Calculated properties

Calculations on BeAgVO4 in I-4 with r2SCAN+D3(BJ) yield a formation enthalpy of -2.15 eV atom⁻¹.

Calculations on Li2Ni4AsP3 in Amm2 with SOGGA11 yield a formation enthalpy of -0.63 eV atom⁻¹.

Calculations on ZnSiSe3 in R-3 with HSE06 yield a formation enthalpy of -0.45 eV atom⁻¹.

With r2SCAN, we obtain for RbAuH2 in R-3m a formation enthalpy of -0.28 eV atom⁻¹.